Computed values

compound; space group; theory; result
sodium hafnium oxide (Na4HfO4); P-1, #2; DFT-r2SCAN; "electric field gradient Vzz at Hf -16.5 ×10²¹ V/m²; EFG asymmetry parameter η at the Hf site 0.28; magnitude of CQ(Hf) 1342 MHz; frequency of the uppermost Hf NQR line 285 MHz"
intermetallic Ca2Rh2Zn3; C2/m, #12; DFT-r2SCAN; "average net Bader charge per Ca atom 1.35 e; average net Bader charge per Rh atom -1.21 e; average net Bader charge per Zn atom -0.09 e"